First-principles data

DFT (r2SCAN) run on orthorhombic BiAlO₃ (#54) finished: highest phonon frequency ω_max = 842 cm⁻¹, frequency of the uppermost LO branch as q → 0 = 842 cm⁻¹, first moment of the normalized phonon density of states = 372 cm⁻¹, Debye characteristic temperature from the first moment of the phonon spectrum = 713 K, largest phonon band gap = 78 cm⁻¹, ZPVE = 69.1 meV/atom